DFT results

Formula  Symmetry  System  Theory  ²⁷Al C$_Q$ [MHz]  Asymmetry parameter of the electric-field-gradient (EFG) tensor  Site spin magnetisation (Voronoi-cell integration) [electrons]  Spin-up minus spin-down s occupation in the atom's PAW sphere [electrons]  Local p-channel spin population (PAW-sphere projection) [electrons]  Atomic d spin population ρ$_d$ (PAW sphere) [electrons]
alpha-Al2O3  R-3c  N on O's site, charge 0, spin 1/2, about C2 symmetry, nucleus: Al with 5 O at 1.86 to 2.00 Å and 1 N at 1.89 Å, 1.89 Å from the atom with the most spin, mean of 2 alike  HSE06  -5.78  0.42  0.003  -0.002  -0.003  0.002